When B2 PdCu is calculated with optB86b-vdW, the K$_0$ is 170 GPa. When rock-salt sodium bromide is calculated with DFT-PBEsol, the K$_0$ is 23 GPa. Measurements on it find a bulk modulus of 19.9 GPa (rocksalt, 293 K). We ran DFT-PBEsol on hexagonal gallium mononitride (-0.8% biaxial strain in the (11-20) plane) and found that its K$_0$ is 199 GPa. As measured, unstrained GaN (P63mc) has a bulk modulus of 180 GPa. When half-Heusler ScNiSb (space group F-43m) is calculated with DFT-PBEsol, the K$_0$ is 115 GPa. We ran PET-OMAD-S (machine-learned potential) on BeHgS$_2$ (space group P-4m2, tetragonal) and found that its K$_0$ is 74 GPa. We ran PET-OMAD-S (machine-learned potential) on ordered Rb$_{0.25}$Li$_{0.75}$I (space group Pm-3m, cubic) and found that its K$_0$ is 18 GPa. We ran DFT-PBEsol on B2 caesium iodide and found that its K$_0$ is 13 GPa. As measured, it has a bulk modulus of 12.6 GPa (CsCl type, 286 K, adiabatic, from single-crystal constants, ultrasonic pulse). When Mg$_3$LuSc$_2$ (space group P-3m1, trigonal) is calculated with DFT-PBEsol, the K$_0$ is 50 GPa.